Calculated properties

According to r²SCAN, VNiB [Cmcm] has a ΔHf of -0.58 eV atom⁻¹.